Calculations on ZrGeO4 (P-4m2) with GGA-PBE yield an electron effective mass of 0.26 m_e.
With r²SCAN+rVV10, we obtain for HfS3 (P2_1/m) ((001) biaxial strain, ε = +3%) an electron effective mass of 0.65 m_e.
With AM05, we obtain for O8ScTa2Y (P2) ((001) biaxial strain, ε = +0.8%) (remark: doubtful) an electron effective mass of 1.84 m_e.
With rSCAN, we obtain for GeSeSr4Te4 (R3m) an electron effective mass of 0.29 m_e.
With vdW-DF-C09, we obtain for RbAlPBr (Cc) (+0.5% biaxial strain in the (100) plane) (remark: doubtful) an electron effective mass of 0.28 m_e.
With GGA-PBEsol, we obtain for BeCd3S2Se2 (Cmm2) an electron effective mass of 0.14 m_e.
Calculations on C2SiZr (R3m) with GGA-PBEsol yield an electron effective mass of 0.49 m_e.
With GGA-PBEsol, we obtain for N2SiZn (R3m) an electron effective mass of 0.22 m_e.
With optB88-vdW, we obtain for Cl4Zr (P2/c) (remark: doubtful) an electron effective mass of 2.81 m_e.
Calculations on Sc2HfO5 (Cmc21) with GGA-PBEsol yield an electron effective mass of 1.72 m_e.
With GGA-PBEsol, we obtain for Bi2F8NaRb (P2/m) (remark: doubtful) an electron effective mass of 1.41 m_e.
Calculations on MoS4Se2W2 (P3m1) ([0001] axis strained uniaxially by -1%) with GFN1-xTB (tight binding) yield an electron effective mass of 0.83 m_e.
Calculations on Al2CS (P3m1) with GGA-PBEsol yield an electron effective mass of 0.37 m_e.
Calculations on BrFSr (P4/nmm) (lattice fixed to that of SrFCl) with GGA-PBEsol yield an electron effective mass of 0.46 m_e.
Calculations on GeO4Si (F-43m) with PBE+U yield an electron effective mass of 0.47 m_e.
With DFT-LDA, we obtain for Ba3O9SrTa2 (P-3m1) ((0001) in-plane biaxial strain of -4.5%, no out-of-plane cell relaxation) an electron effective mass of 0.59 m_e.
Calculations on BrHg (I4/mmm) (shear strain of +3.38% between the [110] and [001] directions) with DFT-LDA yield an electron effective mass of 0.34 m_e.
Calculations on a nanosheet of Ga2SSe (uniaxially strained by +2% along a shortest lattice vector) with PW91 yield an electron effective mass of 0.19 m_e.
Calculations on Cl4Cs6O (R-3c) (lattice fixed to that of Cs6OBr4) with GGA-PBEsol yield an electron effective mass of 0.41 m_e.
With r²SCAN+rVV10, we obtain for CdNbO7VZn (P1) ((001) biaxial strain, ε = -2%) an electron effective mass of 2.04 m_e.
With GGA-PBE, we obtain for Br2ClCsPb (P4/mmm) an electron effective mass of 0.23 m_e.
Calculations on CSn (P3m1) with GGA-PBEsol yield an electron effective mass of 0.09 m_e.
With GGA-PBE, we obtain for AsNa3Se4 (P-42_1c) an electron effective mass of 0.49 m_e.
Calculations on AlN8Sc5Y2 (C222) with r²SCAN yield an electron effective mass of 0.26 m_e.